DFT results

When monoclinic Rb2H2Se in C2/c is calculated with r2SCAN (remark: without LO-TO splitting), the highest optical phonon frequency at Γ is 4276 1/cm.
We ran PBEsol on Cd4ZnS5 in R3m (remark: without LO-TO splitting) and found that its highest optical phonon frequency at Γ is 323 1/cm.